Crystal  Symmetry  Theory  Result
orthorhombic Sc3SiS2  Immm, No. 71  TM  density of states within about 0.4 eV of the Fermi level 0.322 states/eV per atom
Y3PAs2  I4/mmm  DFT-LDA  volume 22 Å³/atom